Simulation summary

[r2SCAN molecular dynamics] BN in No. 216, PKA on the B sublattice, bonded to 4 N, 184-atom cell at 0 K, kicked along [0.34 0.92 -1], 49° from pointing at a bonded neighbour, on a line that passes 0.6 Å from the B atom 2.5 Å ahead (remark: not checked against measurements; from the kinematics of one head-on collision with a free atom): minimum Xe ion energy to give the threshold recoil (for any lasting damage) = 252 eV, minimum electron energy to give the threshold recoil (for any lasting damage) = 275 keV